* Mo$_7$SeF$_{48}$ [Im$\bar{3}$m, #229]: HSE06+D3 energy of formation -2.4 eV/atom
* Al2Se2S [Imm2]: r2SCAN+rVV10 bulk modulus 36 GPa
* (111) Rb$_2$LiMoCl$_6$ surface [Fm$\bar{3}$m, #225]: r2SCAN+U+rVV10 (remark: may be polar) surface energy 0.5 J/m2
* HfTi7N8 [Fm-3m]: r2SCAN+rVV10 shear modulus 198 GPa, Young's modulus 485 GPa
* CrGa$_2$ [P4/mmm, #123]: r2SCAN meta-GGA net moment 0.0 μB/atom
* Ga$_2$Al$_4$O$_9$ [P$\bar{3}$c1, #165]: r2SCAN+rVV10 shear modulus 142 GPa, Young's modulus 359 GPa
* Sr2MnAs2 [Ibam]: r2SCAN+rVV10 bulk modulus 50 GPa
* (111) L12 Ni$_3$Al surface: r2SCAN meta-GGA work function 4.8 eV